Simulation summary

crystal	symmetry	functional	remark	E_form [eV per atom]
Cr2AlInSe6 (chromium aluminum indium selenide)	Cm	rev-vdW-DF2	-	-0.55
ScIn3GaN5 (scandium indium gallium nitride)	R3m	rMS-RPBEl	doubtful: it includes the strain energy of another functional's geometry	-0.16
Sr3Lu4O9 (strontium lutetium oxide)	R32	PBEsol	-	-3.29
La2Pd6B (lanthanum palladium boride)	P-3m1	GAM	doubtful: it includes the strain energy of another functional's geometry	-0.57
Na4CdHgSn2Se8	P-42m	r2SCAN+rVV10	doubtful: it includes the strain energy of another functional's geometry	-0.81
La-Co-Ga compound LaCo2Ga5	Immm	LDA	doubtful: it includes the strain energy of another functional's geometry	-0.50
In2HfCl2Br4	C2/m	r²SCAN	-	-1.48
V2W4CN5	P3m1	HSE06	-	-0.47
Ta-Pt compound TaPt5	Cmmm	r2SCAN+SOC	doubtful: it includes the strain energy of another functional's geometry	-0.54
ScZrSnC (scandium zirconium tin carbide)	P-6m2	PET-OMAD-S (machine-learned potential)	-	-0.82
Ba-Pt-Cu-Ga compound BaPt2CuGa4	R-3m	r²SCAN	-	-0.57
MnCoPtAl	F-43m	PBEsol	-	-0.52